Calculated properties

Calculations on Ag₅Mg (Cmmm) with DFT-r2SCAN yield a CIELAB lightness L* of 97, a redness (a*) of -6, a b* value of 16 and a CIELAB chroma of 17. With DFT-r2SCAN, we obtain for Ga₂Rh₅Fe (I4/mmm) an ε2 at 3 eV excluding the intraband (Drude) term of 16 and an ε2 at 5 eV excluding the intraband (Drude) term of 5.9. With DFT-r2SCAN, we obtain for PdIrCa₂P₂ (Pmc2₁) a C11 of 114 GPa, a C12 of 56.6 GPa, a C13 of 47.7 GPa, a C22 of 223 GPa, a C23 of 91.9 GPa and a C33 of 196 GPa. Calculations on La2Rh3PtIn2 (P3m1) with DFT-r2SCAN yield a Fermi-level density of states of 0.53 per eV per atom. With DFT-r2SCAN, we obtain for Y₂O₃ (P2₁/m) an electron effective mass along b of 0.98 m_e, an effective mass of electrons at an angle of 3° to the crystallographic a axis of 1.1 m_e and an electron mass 3° off the ab-plane normal of 7.5 m_e. With DFT-r2SCAN, we obtain for TiThAsO (P4/nmm) a magnitude of the spin contribution to the titanium magnetic moment in the presence of SOC of 0.55 μB. With DFT-r2SCAN, we obtain for Ga₂AgIrBa (P4/mmm) an average Bader charge of Ba of 1.31 e, an average Bader charge of Ir of -1.32 e, an average Bader charge of Ag of -0.35 e and an average Bader charge of Ga of 0.18 e. With r²SCAN+U+rVV10, we obtain for Fe₂LiRbCl₈ (C2/m) an electron density-of-states effective mass of 16 m_e, an effective DOS Nc (T = 300 K) of 1.6e+21 per cm³, a gap to the next-higher conduction band in the same spin channel of 0.00 eV, a hole effective mass mp* of 4.3 m_e, a valence band DOS mass of 5.2 m_e and an effective DOS Nv (T = 300 K) of 3e+20 per cm³. Calculations on Hf2CuAl3 (P63/mmc) with DFT-r2SCAN yield a Hf 5d PDOS at EF (states/eV/Hf atom) of 1.09, a Cu 3d PDOS at EF (states/eV/Cu atom) of 0.12 and an Al 3p PDOS at EF (states/eV/Al atom) of 0.18. With r²SCAN+rVV10, we obtain for Ba2GdAlSe5 (P-1) a ΔEf of -2.03 eV atom⁻¹. Calculations on In₃FeY₈ (P6₃mc) with DFT-r2SCAN yield a per-atom electron population of the occupied In(5p) states of 2.6 and a band center ε_5p − EF of occupied In states of -1.63 eV. With DFT-HSE06, we obtain for Ta₄GaTe₈ (F4̄3m) a theoretical band gap of 0.00 eV. With DFT-r2SCAN, we obtain for Al₂Ni₄Y₂La (C2/m) an ε2 at 0.5 eV excluding the intraband (Drude) term of 80, an ε2 at 0.75 eV excluding the intraband (Drude) term of 46, an ε2 at 1 eV excluding the intraband (Drude) term of 33, an ε2 at 1.25 eV excluding the intraband (Drude) term of 28, an ε2 at 1.5 eV excluding the intraband (Drude) term of 22 and an ε2 at 2 eV excluding the intraband (Drude) term of 17. With DFT-r2SCAN, we obtain for TaSrO₃ (Pnma) an incompressibility of 182 GPa. With DFT-r2SCAN, we obtain for Cd₂RuH₆ (Fm3̄m) an electron density-of-states effective mass of 2.6 m_e, an effective DOS Nc (T = 300 K) of 1.1e+20 per cm³, an E_CB2 − E_CB1 of 0.63 eV, a hole effective mass mp* of 3.4 m_e, a valence band DOS mass of 20 m_e and an effective DOS Nv (T = 300 K) of 2.2e+21 per cm³. With r²SCAN+rVV10, we obtain for C₁₀H₁₃NO₄ (P1̄) a ΔEf of -0.38 eV atom⁻¹. With DFT-r2SCAN, we obtain for ZnAu₄Ba₂Ge₃ (P4̄m2) a per-atom electron population of the occupied Ge(4s) states of 1.7, a band center ε_4s − EF of occupied Ge states of -8.41 eV, a per-atom electron population of the occupied Ge(4p) states of 3.4 and a band center ε_4p − EF of occupied Ge states of -2.94 eV. With DFT-r2SCAN, we obtain for IrNaRb₂O₆ (Fm3̄m) a ΔEf of -1.13 eV atom⁻¹. With r²SCAN+U+rVV10, we obtain for Co₂CuNaCl₆ (C2/c) a magnetic moment per atom of 0.00 μ_B/atom. Calculations on UTm₂Sr₃P₆ (C2/m) with r²SCAN+rVV10 yield an electron effective mass along b of 7.4 m_e, an effective mass of electrons at an angle of 7° to the crystallographic a axis of 10 m_e and an electron mass 7° off the ab-plane normal of 11 m_e. Calculations on Mn₂Fe₃SnP₆O₂₄ (P1) with r²SCAN+U yield a per-atom electron population of the occupied Sn(5p) states of 0.9, a band center ε_5p − EF of occupied Sn states of -6.50 eV, a per-atom electron population of the occupied P(3p) states of 1.0, a band center ε_3p − EF of occupied P states of -5.63 eV, a per-atom electron population of the occupied O(2p) states of 5.1 and a band center ε_2p − EF of occupied O states of -3.44 eV. With DFT-r2SCAN, we obtain for Mn6Ge2N (P-4m2) an electric field gradient Vzz at Ge of 2.15 ×10²¹ V/m², an electric field gradient asymmetry η at the germanium nucleus of 0.81, a Ge quadrupolar coupling magnitude of 10.2 MHz, a position of the highest-frequency peak in the germanium NQR spectrum of 1.61 MHz, an electric field gradient Vzz at N of -0.41 ×10²¹ V/m² and an electric field gradient asymmetry η at the nitrogen nucleus of 0.00. Calculations on ZrNiAuAl (P-6m2) with DFT-r2SCAN yield a per-atom electron population of the occupied Al(3p) states of 2.6 and a band center ε_3p − EF of occupied Al states of -3.37 eV. With r²SCAN+rVV10, we obtain for C₂H₆N₄S (P1̄) a shear modulus μ of 4.1 GPa, a Young's modulus of 11.1 GPa, a Poisson's ratio σ of 0.37, a theoretical density of 1.46 g/cm^3, a hydrostatic bulk modulus of 11.9 GPa and a universal anisotropy index (5G_V/GR + KV/KR − 6) of 3.0.